| formula | symmetry | theory | V/N [Å³ per atom] |
|---|---|---|---|
| Ti4Ru5Sn | P4/mmm, #123 | MACE-MPA-0 (machine-learned potential) | 15.0 |
| PtPd3P | C2/m, #12 | DFT (PBEsol) | 14.8 |
| ordered Lu2Zr1.5Ti0.5O7 | R-3m, #166 | DFT (r2SCAN) | 12.5 |
| Ta2MnFe | Fm-3m, #225 | PET-OMat-S (machine-learned potential) | 14.4 |